DFT results

- hydroxylated anatase TiO2(001) at a terminal OH coverage of 4.7 nm⁻², I atom (bonded to Hf, and to Ti of the surface; one of 3 alike) of intact adsorbed HfI4, coverage 0.78 per nm²: PBEsol ΔSCF on r²SCAN+rVV10 geometries (remark: not checked against measurements; the real surface's full reconstruction is left out) core-level I 3d5/2 binding-energy shift (relative to I bonded to Hf in gaseous HfI4) -1.58 eV